DFT results

According to BEEF-vdW, Ca2InS3 (I4/mmm) (compare: mixture) has a BEEF-vdW formation energy of -1.627 eV per atom, a BEEF-vdW ensemble spread in E_form of 0.193 eV per atom, a spread of ΔE = E − E(competing-phase mixture) of 13 meV/atom and a fraction of ensemble samples in which its formation from the competing phases is energetically favourable of 0.0 %.
At the BEEF-vdW level, HfReTc (Imma) (compare: mixture) shows a BEEF-vdW formation energy of -0.328 eV per atom, a BEEF-vdW ensemble spread in E_form of 0.027 eV per atom, a spread of ΔE = E − E(competing-phase mixture) of 6 meV/atom and a fraction of ensemble samples in which its formation from the competing phases is energetically favourable of 0.0 %.
According to BEEF-vdW, Y4SiSb2Br (I4/mmm) (compare: mixture) has a BEEF-vdW formation energy of -1.066 eV per atom, a BEEF-vdW ensemble spread in E_form of 0.172 eV per atom, a spread of ΔE = E − E(competing-phase mixture) of 21 meV/atom and a fraction of ensemble samples in which its formation from the competing phases is energetically favourable of 0.0 %.
At the BEEF-vdW level, KYBeSe3 (Cmcm) (compare: mixture) shows a BEEF-vdW formation energy of -1.422 eV per atom, a BEEF-vdW ensemble spread in E_form of 0.137 eV per atom, a spread of ΔE = E − E(competing-phase mixture) of 28 meV/atom and a fraction of ensemble samples in which its formation from the competing phases is energetically favourable of 7 %.
At the BEEF-vdW level, TiMoB4 (Immm) (compare: mixture) shows a BEEF-vdW formation energy of -0.721 eV per atom, a BEEF-vdW ensemble spread in E_form of 0.106 eV per atom, a spread of ΔE = E − E(competing-phase mixture) of 19 meV/atom and a fraction of ensemble samples in which its formation from the competing phases is energetically favourable of 6 %.
At the BEEF-vdW level, YB6 (Pm-3m) (compare: mixture) shows a BEEF-vdW formation energy of -0.397 eV per atom, a BEEF-vdW ensemble spread in E_form of 0.061 eV per atom, a spread of ΔE = E − E(competing-phase mixture) of 39 meV/atom and a fraction of ensemble samples in which its formation from the competing phases is energetically favourable of 13 %.
According to BEEF-vdW, CaCd3 (Pm-3m) (compare: unasked) has a BEEF-vdW formation energy of -0.256 eV per atom and a BEEF-vdW ensemble spread in E_form of 0.067 eV per atom. Experiment gives CaCd3 (phase not stated) a formation enthalpy of -30 kcal/mol (298 K).
According to BEEF-vdW, LiIrSi4 (I4/mcm) (compare: mixture) has a BEEF-vdW formation energy of -0.312 eV per atom, a BEEF-vdW ensemble spread in E_form of 0.141 eV per atom, a spread of ΔE = E − E(competing-phase mixture) of 81 meV/atom and a fraction of ensemble samples in which its formation from the competing phases is energetically favourable of 34 %.